orthorhombic PdSnIn₂ (space group Cmmm, No. 65); r2SCAN+SOC; density of states N(E) averaged over approximately EF ± 0.2 eV: 0.489 states/eV per atom; mean magnitude of the group velocity on the Fermi surface: 7.800 10⁵ m/s